Calculated properties

short-circuited Ru(0001)/Pca2_1-ZrO2(111)/Ru(0001) heterostructure, 6 cation planes thick, hcp Ru strained to fit the film, abrupt single-domain model, polarization counted from cubic fluorite, with 1 O added for each outermost cation at its top interface, polarized toward the top interface, at the interface that the polarization points toward | r2SCAN+rVV10 (remark: not checked against measurements) | d(outermost film cations–first electrode plane): 3.41 Å | corrugation of the electrode plane nearest the film: 0.24 Å | Q_Bader/A of the electrode's nearer half: 6.76 e/nm² | average net Bader charge of the outermost O in the film: -1.14 e | largest outward offset of the film's O from its terminal cation layer: 2.20 Å
the reaction IrF6* → IrF5* + F* on Ir(211) precovered with 7.3 NH per nm², 1.09 nm² cell | r2SCAN+rVV10//rev-vdW-DF2 (remark: the same calculation in rev-vdW-DF2 missed its lab check on clean surfaces' barriers; includes a transfer of charge that depends on the cell, and is probably overstated; the layer rearranges into a higher form than its reference, and a lower one may exist) | energy barrier for the surface reaction from the adsorbed initial state: 0.40 eV
hydroxylated hexagonal La2O3(0001), with 10.0 OH per nm², O atom (bonded to H and C, and to La of the surface; donating an H bond to O) of intact adsorbed hexafluoroacetylacetone (enol), coverage 0.83 per nm² | PBEsol ΔSCF on r2SCAN+rVV10 geometries (remark: its lab check passed, but had no case like this; one of several forms of this termination; the surface is metastable, as it has a lower form; a bond of the surface opens; a little less sure, as it converged slowly) | E_B(O 1s) (adsorbate-free surface E_vac = 0, calibrated to one experimental line): 536.19 eV
amorphous In-Zn oxide (In:Zn = 5:1), O atom (neighbours Zn at 1.92 Å (which has 4 O), In at 2.08 Å (5 O), In at 2.26 Å (6 O); 2.75 Å from the defect) at an O vacancy with one H 2.6 Å away (charge 0; as H on metal; the missing O was bonded to 3 In; the metals nearest to the vacant site are In at 2.0 Å, In at 2.1 Å, In at 2.3 Å, Zn at 3.3 Å and Zn at 3.3 Å) | DFT (r2SCAN) (remark: a learned potential made the glass; it may ionize in a larger cell; this form is never the stable one in HSE06) | integrated s spin density within the atom's PAW sphere: 0.005 electrons | on-site p spin magnetisation within the PAW radius: 0.053 electrons
a-In-Ga-O (cation ratio In:Ga = 1:5), H atom (neighbours In at 1.76 Å (which has 4 O); nearest O at 2.58 and 2.61 Å) at interstitial H (charge -1; as H on metal; nearest metals In at 1.8 Å, Ga at 2.5 Å, Ga at 2.7 Å, Ga at 2.9 Å and Ga at 3.0 Å) | LAK on r2SCAN geometries (remark: such values missed their lab check, which had only other elements; a learned potential made the glass; usually not the lowest form at this charge) | ²H QCC (C_Q): 0.053 MHz | asymmetry η_Q of the quadrupole coupling tensor: 0.12
an SnS-type monolayer of SnSiSe2 (Si and Se above, Sn and Se below), in a form with no polar shift, on its own relaxed lattice | r2SCAN+rVV10 (remark: not checked against measurements; the gap closes away from the polar form, so it's sensitive to the k-mesh) | relative energy E_rel with the polar configuration as reference: 238.10 meV per 4-atom cell
wet-etch step cleaving the Ge-H bond of Ge(SiH3)3-H (SiGe cluster model) with HF2⁻ and NH4⁺ in water, direct mechanism with no adduct intermediate, 3 additional explicit waters, preformed etchant complex at 1 mol/L | r2SCAN-D4/SMD//B3LYP-D4 (remark: this method missed its lab check; ωB97M-V's barriers for Ge and SiGe are far above those from measured etch rates) | activation free energy at 25 °C (largest rise from the reactants or any earlier minimum): 125.0 kJ/mol | decadic logarithm of the Eyring–Polanyi rate per bond in s⁻¹ at 25 °C with the pre-formed etchant complex at 1 mol dm⁻³: -9.1
a-In-Ga-O (cation ratio In:Ga = 3:1), Ga atom (neighbours O at 1.83, 1.84, 1.91 and 1.97 Å; nearest metal Ga at 3.17 Å; 2.04 Å from the defect) at an O vacancy (charge +2; the missing O was bonded to 3 In and 1 Ga; nearest metals Ga at 2.0 Å, In at 2.3 Å, In at 2.7 Å, In at 2.8 Å and In at 3.1 Å) | LAK on r2SCAN geometries (remark: such values missed their lab check; a learned potential made the glass) | ⁷¹Ga quadrupolar coupling constant C_Q: 22.9 MHz | asymmetry η_Q of the quadrupole coupling tensor: 0.56
Sc2O3 (amorphous), one He atom, site of lowest insertion energy in one supercell, nearest atom of the unperturbed glass 2.19 Å from its center, tightest contact He–O 2.31 Å, thermal motion neglected | r2SCAN+rVV10 (remark: a learned potential made the glass) | helium partial charge from Bader analysis: -0.05 e | largest atomic displacement u_max (glass atoms only): 0.16 Å | host strain energy: 0.05 eV
Ia-3 phase of In2O3 with lead incorporated at 1.56% of its indium sites (4.8×10²⁰ dopants per cm³), neutral dopant in a periodic supercell, site coordinated by 6 O, undoped r2SCAN lattice parameters, site symmetry 2, without SOC | LAK on r2SCAN geometries (remark: not checked against measurements) | calculated E_C − E_V of the undoped host: 1.917 eV
solid Cr(CH2tBu)4 (CH2tBu has SMILES CC(C)(C)[CH2-]), molecular crystal, space group Pbca, 8 formula units per primitive cell, an ordered model of a disordered crystal | rev-vdW-DF2 | Cr-C bond length (avg.): 1.999 Å | shortest nonbonded H...H distance between molecules: 2.19 Å | smallest intermolecular C–H separation: 2.94 Å | shortest nonbonded C...C distance between molecules: 3.73 Å
Au (Fm-3m), cleavage along a (111) plane doped with Ni at Au sites, 3.39 Ni atoms/nm² (1 per 4 primitive surface cells), charge-neutral supercell, cleaved between atomic layers 2.38 Å apart | DFT (r2SCAN) (remark: this method missed its lab check) | change in relaxed work of separation per Ni atom (bulk-to-surface segregation energy, negative if embrittling): 0.41 eV | relative change in relaxed cleavage energy compared with the pristine crystal: 12.5 %
reaction ScCp3* → Sc(cyclo[CCHCHCHCH])Cp2* + H* on Al/Sc-terminated Al3Sc(111) precovered with 10.3 Sc per nm², periodic surface cell of 2.03 square nanometres | optB88-vdW//rev-vdW-DF2 (remark: the same calculation in rev-vdW-DF2 missed its lab check on clean surfaces' barriers; an adsorbed state may be short-lived; it may split as it lands; the barrier may be far too high, as the top wasn't joined to the reactant; no saddle, as the path falls straight to the products; further bonds break past the saddle) | maximum energy along the proposed reaction path, relative to the adsorbed reactant: 0.41 eV
amorphous SiO2 surface carrying 4.1 × 10¹⁴ OH/cm², band of the Si-O stretch of OH bonded to Si (mixed with the motion of the slab's own bonds; Si-O stretch of O bonded to Mo and Si; the higher in wavenumber of 2 such; 4 modes per cell) at the reacting site after the step O-H* + O-MoOCl3* → (O)2MoOCl2* + HCl (earlier: MoOCl4 binds at O-H and loses Cl as HCl), slab model with a cell area of 1.5 nm² | DFT (PBEsol) (remark: one small patch, and a learned potential made the glass; another conformer than in r2SCAN+rVV10; the product may have lower forms) | average length of the bonds undergoing the stretching vibration: 1.620 Å
stepwise complex formation reaction [Ru(H2O)6]²⁺ + I⁻ ⇌ [RuI(H2O)5]⁺ + H2O in aqueous medium | PBE0-D3(BJ)/SMD//B3LYP-D4 with no outer waters (remark: the same calculation in ωB97M-V/SMD missed its lab check; the method's mean absolute error on like measurements is 10.0 log units) | log10 of the complex formation constant at 25 °C: 8.1
Si–Si oxidation by HO2⁻(aq) in silicon modeled as the SiH(SiH3)2-SiH3 cluster, multi-step oxidation in 1 M etchant, no added explicit water molecules | ωB97M-V/C-PCM//B3LYP-D4 (remark: this method missed its lab check; no saddle was found, so a constrained structure stands in for it; in ωB97M-V/SMD it lies below a neighboring minimum, so is no barrier from that side; with so few waters the separated reactants lie too high, so the etchant seems too reactive) | relative Gibbs energy of TS1 (Si-O formation, 25 °C, separated reactants taken as zero): -2.2 kJ/mol
O diffusion along the (21-31) twin boundary in hcp Ru | DFT (PBEsol) (remark: the same calculation in r2SCAN missed its lab check) | segregation energy from the energetically most favorable site in bulk ruthenium (negative if exothermic): -2.21 eV
(2×1)-reconstructed Ge(100) surface with each dimer atom capped by a single H, those unreacted Ge-H bonds that were held in place (7 per cell) around the step Ge-H* + SiMe3(NMe2) → Ge-SiMe3* + HNMe2, slab model with a cell area of 1.3 nm² | finite-field PBEsol (remark: not checked against measurements; the product may have lower forms; each bond is taken as a local mode) | total IR intensity of their stretching modes after the reaction step (electric field normal to the surface): 146 km/mol
m-HfO2, Y_Hf–Mg_Hf center, charge 0, spin 1/2, about C1 symmetry, nucleus: O with 1 O at 1.32 Å, 1 Hf at 2.26 Å and 1 Y at 2.39 Å, 1.32 Å from the atom with the most spin | hybrid DFT (HSE06) | ¹⁷O HFC principal value A_ii (lowest in magnitude): 30.8 MHz | intermediate-magnitude principal value of the ¹⁷O hyperfine tensor: 33.6 MHz | principal component of A(¹⁷O) with the largest absolute value: -189 MHz | core-polarisation term of the isotropic ¹⁷O HFCC: 60.5 MHz
loss of one Cl atom from adsorbed MoCl4 to the Mo(110) surface, leaving MoCl3* and Cl*, at a CO precoverage of 10.7 per nm², periodic surface cell of 1.12 square nanometres | RPBE//rev-vdW-DF2 (remark: it may split as it lands; a ligand has nearly left the adsorbed molecule; the saddle has no imaginary mode on a rigid slab; the reactant is unbound in this method, so this means little) | energy barrier for the surface reaction from the adsorbed initial state: 1.92 eV
corundum (Al2O3), Mo_Al center, μ_tot(q = -1) = 2 μB, μ_tot(q = -2) = 1 μB | DFT (r2SCAN) (remark: from an extrapolated curve; such values missed their lab check) | E_rel (q = -2, from the q = -1 geometry): 1.10 eV | Huang–Rhys factor S for relaxation in charge state -2 from the geometry of charge state -1: 18
reaction of the F⁻ ion with SiH(SiH3)2-H (a cluster model of Si) in water that breaks the Si-H bond, no additional explicit waters, 1 M etchant, associative pathway | DLPNO-CCSD(T)/CBS//B3LYP-D4 plus ωB97M-V/SMD solvation (remark: this method missed its lab check; rough, as its top isn't a saddle; with so few waters the barrier may be far off) | activation free energy at 25 °C (largest rise from the reactants or any earlier minimum): 86.0 kJ/mol | per-bond log10 TST rate (rate in s⁻¹) for 1 M etchant at T = 25 °C: -2.3
amorphous In-Ga-Zn oxide (In:Ga:Zn = 2:1:1), O atom (bonded to 3 In and 1 Ga; 3.88 Å from the defect) at interstitial H (charge +1; as a hydroxyl; nearest metals In at 2.5 Å, In at 2.5 Å, Ga at 2.5 Å, Ga at 2.5 Å and In at 2.9 Å) | DFT (r2SCAN) (remark: not checked against measurements; a learned potential made the glass; without the cell's charged background, about 0.2 eV higher per unit of positive charge; with the core hole its sign may differ) | initial-state O 1s core-level binding energy shift relative to the O average in the defect-free film: 0.32 eV | O 1s binding energy shift without final-state effects, relative to the same atom in the absence of the defect: 0.19 eV
Si0.5Ge0.5(100)-2×1 with one H saturating the dangling bond of each dimer atom, etch step (*Si)GeF3 + HF(g) → *SiH + GeF4(g) (HF breaking the last Ge-Si back bond; once the site has reacted with 2 HF), four-coordinate Ge site, Ge-F = 1.73/1.75/1.75 Å and Ge-Si = 2.39 Å in the initial state, 2.39 Å bond dissociates, 1.22 nm² periodic cell | transition-state theory on RPBE//r2SCAN+rVV10 (remark: r2SCAN+rVV10 missed its lab check on barriers; one random arrangement of the alloy) | log10 of the rate of passage through the TS in s⁻¹ per free site from the gas-phase reactant at 1 Torr and 25 °C: -30.0 | log10 of the rate of passage through the TS in s⁻¹ per free site from the gas-phase reactant at 1 Torr and 250 °C: -15.9 | log10 of the rate of passage through the TS in s⁻¹ per free site from the gas-phase reactant at 1 Torr and 600 °C: -8.3
fluorinated β-Ga2O3(010), with 2.9 terminal F and 8.7 bridging F per nm², surface Ga atom (bonded to 2 O and 2 F, and to 2 Cl of the adsorbate; 0.9 Å below the adsorbate-free surface's top heavy atom) beside reacted HfCl4 (split into Cl3Hf (on F and Ga) and Cl (on Ga)), coverage 0.73 per nm² | r2SCAN on r2SCAN+rVV10 geometries (remark: the surface is metastable, as it has a lower form; other products may be lower) | net Bader charge of the gallium atom in the ground state: 1.96 e | atoms-in-molecules (AIM) charge on Ga with the core vacancy present and its charge counted: 2.29 e
reaction SiFN(CH3)2* → N(CH3)2* + SiF* on Mo/Si-terminated tetragonal MoSi2(110) | harmonic transition-state theory on RPBE//rev-vdW-DF2 | base-10 logarithm of the forward reaction rate constant in s⁻¹ at 200 °C: 4.3 | base-10 logarithm of the forward reaction rate constant in s⁻¹ at 300 °C: 6.0 | base-10 logarithm of the forward reaction rate constant in s⁻¹ at 400 °C: 7.1 | lg(k_rev/s⁻¹) at 300 °C, site-normalised, unit coverages: 6.5
an O vacancy with Mg in place of Hf beside it near the interface of amorphous HfO2 on amorphous SiO2, 0.3 Å into the amorphous HfO2 from interface 1 | HISS (remark: one site in one model; shallow levels aren't counted) | stable charge state q at E_F = E_V (amorphous HfO2): 0.00 e | stable charge state at the CBM of amorphous HfO2: -2 e
F-substituted 2H-MoS2 (P63/mmc, 6.25% of the S sublattice, 2.3×10²¹ dopants/cm³), bulk layered material, dopants in the neutral charge state, periodically repeated, pristine-host r2SCAN+rVV10 cell, Cs (m) point symmetry at the dopant site, without SOC | TASK on r2SCAN+rVV10 geometries (remark: not checked against measurements; another form is close in energy, and other methods may prefer it) | energy of the conduction valley at K relative to the valley between Γ and K (undoped host): -0.071 eV | change on doping in the energy of the conduction valley at K relative to the valley between Γ and K: -0.024 eV
reaction CH3OH* → CH3* + OH* on Rh(211) precovered with 1.7 hfac per nm², 1.78 nm² cell, hfac: hexafluoroacetylacetonate | r2SCAN+rVV10//rev-vdW-DF2 (remark: the same calculation in rev-vdW-DF2 missed its lab check on clean surfaces' barriers; the layer has a lower arrangement that the search missed; the search may have missed a lower arrangement of the layer; the slab's lower magnetic state isn't used; the clean surface's cell may differ in width) | ΔΔE_TS (covered − clean, each vs. gas phase): -0.31 eV
4H-SiC, N_C–Be_Si center, 4H polytype, charge 0, spin 1/2, on the hexagonal site of C and the hexagonal site of Si, about Cs symmetry, nucleus: Si with 4 C at 1.86 to 1.91 Å, 1.86 Å from the atom with the most spin, mean of 2 alike | r2SCAN on HSE06 geometries (remark: the isotropic part lacks core polarization) | ²⁹Si Fermi contact term: 23.4 MHz | anisotropic ²⁹Si hyperfine constant b (A∥ = a + 2b): -1.15 MHz
the aqueous cleavage of the Si-N bond of Si(OSiH3)3-NHSiH3 (a cluster model of silicon oxynitride) by OH⁻ with N(CH3)4⁺, 3 further explicit waters, etchant at 1 mol/L, its parts already together, associative path | ωB97M-V/C-PCM//B3LYP-D4 (remark: this method missed its lab check; ωB97M-V's Si-N barriers are far below those from measured etch rates) | activation free energy at 25 °C (largest rise from the reactants or any earlier minimum): 51.3 kJ/mol | decadic logarithm of the Eyring–Polanyi rate per bond in s⁻¹ at 25 °C with the pre-formed etchant complex at 1 mol dm⁻³: 3.8
rock salt GaN with Be on 16.7% of the cation sites and Ge on 16.7% of the cation sites, stress-free, one quasi-random Ga32Be8Ge8N48 cell | DFT (LDA) (remark: not checked against measurements) | a-axis length: 4.162 Å